Compound & Space group & Theory & Result \\
\hline
tetragonal Ra$_3$Yb$_2$O$_5$Te & P4/mmm, #123 & DFT (r2SCAN) & distance between the nearest ytterbium and oxygen atoms 2.09 Å; distance between the nearest radium and oxygen atoms 2.81 Å; distance between the nearest radium and tellurium atoms 3.71 Å \\
monoclinic Sr$_5$Ni$_4$Zn & C2/m, #12 & DFT (r2SCAN) & Ni–Ni nearest-neighbor distance 2.34 Å; distance between the nearest nickel and zinc atoms 2.38 Å; distance between the nearest strontium and nickel atoms 2.85 Å \\
monoclinic Y$_2$CoFeO$_6$ & C2/m, #12 & r2SCAN+U & distance between the nearest cobalt and oxygen atoms 1.90 Å; distance between the nearest iron and oxygen atoms 1.98 Å; distance between the nearest yttrium and oxygen atoms 2.22 Å \\
monoclinic CrH$_2$Br$_6$ & C2/c, #15 & r2SCAN+U+rVV10 & distance between the nearest hydrogen and bromine atoms 1.44 Å; distance between the nearest chromium and bromine atoms 2.48 Å \\
tetragonal La$_2$Y$_2$Ge$_2$N & I4/mmm, #139 & DFT (r2SCAN) & distance between the nearest yttrium and nitrogen atoms 2.32 Å; distance between the nearest lanthanum and nitrogen atoms 2.78 Å; distance between the nearest yttrium and germanium atoms 3.14 Å \\
Cs6TlTe4 & P63mc & r2SCAN+rVV10 & distance between the nearest thallium and tellurium atoms 3.06 Å; distance between the nearest cesium and tellurium atoms 3.74 Å \\
tetragonal Fe$_5$Al$_4$Si & P4/mmm, #123 & DFT (r2SCAN) & distance between the nearest iron and silicon atoms 2.34 Å; distance between the nearest iron and aluminum atoms 2.43 Å \\
triclinic NH$_4$CoCl$_3$ & P1, #1 & r2SCAN+U+rVV10 & distance between the nearest nitrogen and hydrogen atoms 1.02 Å; distance between the nearest hydrogen and chlorine atoms 2.31 Å; distance between the nearest cobalt and chlorine atoms 2.43 Å \\